DFT results

BaAg4S3 (Cmcm), element: Ag, temperature: 600, vacancies: 0 | PET-MAD corrected by r2SCAN+rVV10, by classical dynamics | log D_tr (or upper bound) for Ag in the ideal lattice at T = 600 K -5.59 log₁₀ of cm²/s | log10 partial ionic conductivity of silver at 600 K with no defects introduced (DFT-corrected force-field MD, value or upper bound) -0.26 S/cm | Arrhenius activation energy of silver diffusivity in the pristine bulk crystal from MD simulations using a DFT-corrected machine-learning potential 0.23 eV